Computed values

tetragonal AuAl8(110) surface (I4/mmm), 12.0 Å film by HSE06 (remark: doubtful) => density of states within about 0.2 eV of the Fermi energy 0.327 states/eV per atom